Computed values

Formula & Symmetry & Functional & Remark & Result \\
\hline
triclinic Al7TiV7BO28 & P1 & HSE & the magnetic order is undecided & largest local moment 1.43 Bohr magnetons; energy by which FM order is favored over the best competing order 1 meV per magnetic atom \\
monoclinic Ba40MoCBi15O15 & Cm & r2SCAN+rVV10 & - & largest local moment 4.50 Bohr magnetons; μ_0M_s 0.00 T; energy by which FM order is favored over the best competing order -3 meV per magnetic atom \\
orthorhombic Sc2VO5 (scandium vanadium oxide) & Cmc21 & r2SCAN+rVV10 & the magnetic order is undecided & largest local moment 0.73 Bohr magnetons; μ_0M_s 0.00 T; energy by which FM order is favored over the best competing order 0.0 meV per magnetic atom \\
cubic CmAs & Fm-3m & r²SCAN & - & largest local moment 6.81 Bohr magnetons; μ_0M_s 1.56 T; modulus of the electron spin polarization P(EF) 86 %; energy by which FM order is favored over the best competing order 14.4 meV per magnetic atom \\
Ti3V2As3 & P63/mcm & r2SCAN+rVV10 & the magnetic order is undecided & largest local moment 0.20 Bohr magnetons; μ_0M_s 0.04 T; modulus of the electron spin polarization P(EF) 3 % \\
Al2TaSe4 & P-3m1 & r2SCAN+rVV10 & - & largest local moment 0.85 Bohr magnetons; μ_0M_s 0.00 T; modulus of the electron spin polarization P(EF) 0.00 %; energy by which FM order is favored over the best competing order -55 meV per magnetic atom \\
monoclinic HgZn34PtTe36 (mercury zinc platinum telluride) & Cm & r2SCAN+rVV10 & the magnetic order is undecided & largest local moment 0.62 Bohr magnetons; μ_0M_s 0.01 T \\
monoclinic GdV3O6 (gadolinium vanadium oxide) & C2/m & r²SCAN & - & largest local moment 6.85 Bohr magnetons; μ_0M_s 0.00 T; energy by which FM order is favored over the best competing order -74 meV per magnetic atom \\
orthorhombic Ti3V8CrB4C8 & Amm2 & r²SCAN & - & largest local moment 1.53 Bohr magnetons; μ_0M_s 0.00 T; modulus of the electron spin polarization P(EF) 0.00 %; energy by which FM order is favored over the best competing order -30 meV per magnetic atom \\
monoclinic Mg2FeTi3N6 (magnesium iron titanium nitride) & C2/m & r²SCAN & - & largest local moment 3.55 Bohr magnetons; energy by which FM order is favored over the best competing order -34 meV per magnetic atom \\
ferropseudobrookite (iron dititanate) & - & r²SCAN & - & largest local moment 3.40 Bohr magnetons; μ_0M_s 0.00 T; energy by which FM order is favored over the best competing order -31 meV per magnetic atom \\
monoclinic Fe3Pd5Al intermetallic & C2 & r²SCAN & - & largest local moment 3.28 Bohr magnetons; μ_0M_s 0.96 T; modulus of the electron spin polarization P(EF) 37 %; energy by which FM order is favored over the best competing order 68 meV per magnetic atom \\
Fe2Cr3O12 & R-3 & r2SCAN+U & - & largest local moment 3.98 Bohr magnetons; μ_0M_s 0.00 T; energy by which FM order is favored over the best competing order -8 meV per magnetic atom \\
orthorhombic Fe3(BO3)2 & Pnnm & HSE & - & largest local moment 3.49 Bohr magnetons; μ_0M_s 0.00 T; energy by which FM order is favored over the best competing order -13 meV per magnetic atom \\
monoclinic Sr24MoSi7O8 & Pm & r2SCANh & - & largest local moment 4.17 Bohr magnetons; μ_0M_s 0.00 T; energy by which FM order is favored over the best competing order -207 meV per magnetic atom \\
tetragonal TlBa4Mo5O20 (thallium barium molybdenum oxide) & I41/a & r2SCAN+U & - & largest local moment 0.27 Bohr magnetons; μ_0M_s 0.00 T; energy by which FM order is favored over the best competing order -12 meV per magnetic atom \\
monoclinic Co3Ni2Pt intermetallic & C2/m & r²SCAN & - & largest local moment 2.01 Bohr magnetons; modulus of the electron spin polarization P(EF) 58 %; energy by which FM order is favored over the best competing order 15.1 meV per magnetic atom \\
tetragonal Gd4Cr4SiO20 & I41/a & r²SCAN & the magnetic order is undecided & largest local moment 6.89 Bohr magnetons; μ_0M_s 0.00 T; energy by which FM order is favored over the best competing order -1 meV per magnetic atom \\
Hf3CoCu5 & P-62m & r2SCAN+rVV10 & - & largest local moment 0.85 Bohr magnetons; μ_0M_s 0.00 T; modulus of the electron spin polarization P(EF) 0.00 %; energy by which FM order is favored over the best competing order -10 meV per magnetic atom \\
triclinic Ni8OSe15 & P1 & r²SCAN & - & largest local moment 1.26 Bohr magnetons \\
monoclinic Ni3Ti5GeO15 & P21 & r2SCAN+U & - & largest local moment 1.67 Bohr magnetons; μ_0M_s 0.00 T; energy by which FM order is favored over the best competing order -2 meV per magnetic atom \\
Ni3CoO6 & P-1 & r²SCAN & - & largest local moment 1.26 Bohr magnetons; μ_0M_s 0.40 T; modulus of the electron spin polarization P(EF) 100 %; energy by which FM order is favored over the best competing order 14 meV per magnetic atom \\
tetragonal Ni2SnSe2 (nickel tin selenide) & I4/mmm & r2SCAN+rVV10 & - & largest local moment 0.52 Bohr magnetons; μ_0M_s 0.14 T; modulus of the electron spin polarization P(EF) 19 %; energy by which FM order is favored over the best competing order 13 meV per magnetic atom \\
monoclinic K2FeGeSi2O9 & P21/m & r2SCAN+U & the magnetic order is undecided & largest local moment 3.32 Bohr magnetons; μ_0M_s 0.24 T; modulus of the electron spin polarization P(EF) 100 %; energy by which FM order is favored over the best competing order 0.0 meV per magnetic atom \\